compound & symmetry & system & functional & tellurium–indium distance for the 4 closest indium neighbors [Å] & Te–In stretching force constant for the 4 nearest In neighbors [eV/Å²] \\
\hline
zinc-blende InP & No. 216 & tellurium replacing phosphorus, q = +1 & PBEsol & 2.85 & 3.9 \\